First-principles data

crystal & symmetry & theory & remark & ΔE$_{f}$ [eV/atom] \\
\hline
La$_{2}$B$_{3}$C & Imm2, No. 44 & AM05 & doubtful: it includes the strain energy of another functional's geometry & -0.2 \\